## NaAgClI in P4/mmm
DFT-PBE results
average volume per atom: 28.0 Å³/atom